First-principles data

HSE06-D3(BJ)//r2SCAN+rVV10 predicts that a neutral N atom on Si's site in clean Si(001)-2×1, with its top layer of As (2.36 nm² cell) (remark: r2SCAN+rVV10 missed its lab check; includes a rearrangement of the surface; the dopant has lost some of that site's bonds) has a segregation energy from the ninth to the third atomic layer (between the dimer rows), negative if favourable of 0.31 eV.